Simulation summary

tetragonal Zr2Ge (I4/mcm, tetragonal) / LDA (remark: doubtful: it includes the strain energy of another functional's geometry) / formation energy from the elements -0.79 eV/atom
tetragonal ordered RbSr0.5Ca0.5As (P-4m2, tetragonal) / HSE06 / formation energy from the elements -0.90 eV/atom
cubic AlNbO4 (aluminum niobate) (Fd-3m, cubic) / PBEsol / formation energy from the elements -2.69 eV/atom
NbCo2Ga (Fm-3m) / PBEsol / formation energy from the elements -0.36 eV/atom
trigonal ordered Ta0.5Nb0.5S2 (P-3m1, trigonal), 2:2 superlattice / rVV10 / formation energy from the elements -1.14 eV/atom
orthorhombic ordered HfTa0.5Nb0.5Si (Pma2, orthorhombic), 1:1 superlattice / PBEsol / formation energy from the elements -0.71 eV/atom
tetragonal Cs2PtH2 (I4/mmm, tetragonal) / HSE06 / formation energy from the elements -0.36 eV/atom
LaRhPdSbAs (P4/nmm) / r²SCAN / formation energy from the elements -1.08 eV/atom